First-principles data

1. AlN (P63mc), ordered alloy with B substituting for 1 of 6 Al atoms, wurtzite-type, uncharged Al5BN6 cell in space group P31m, [0001] tensile loading with all other stresses relaxed to zero: RPBE (remark: not checked against measurements; earlier instabilities weren't tested) ideal tensile strength (first maximum of the true stress) 25.1 GPa, engineering strain at the peak of the tensile stress–strain curve 8.8 %, relative change in theoretical tensile strength σ_th vs. the pure host -29.4 %
2. Fe (Im-3m), N_i center, FM order, NH3/H2 atmosphere with 1 bar of each gas, with compound formation suppressed: RPBE (remark: this method missed its lab check on heats of solution; beyond the dilute limit, so only a formal value) log10 of the nitrogen solubility (atoms per host atom) at 800 °C -1.9
3. gaseous AlH3(NEtMe2), name: (ethyldimethylamine)trihydridoaluminium (DMEAA): ωB97X-D3(BJ) Hirshfeld atomic charge of Al 0.25 e, Hirshfeld charge on each terminal H atom bonded to the central Al -0.20 e, Hirshfeld charge on the ethyldimethylamine ligand 0.34 e
4. Zn-W co-doped wurtzite GaN with 12.5% Zn and 4.17% W on the cation sites, zero stress, one Ga40Zn6W2N48 special quasirandom structure (SQS), single-domain: r2SCAN (remark: not checked against measurements) stiffness coefficient C11 327 GPa, stiffness coefficient C12 128 GPa, stiffness coefficient C13 95 GPa, stiffness coefficient C33 343 GPa, stiffness coefficient C44 86 GPa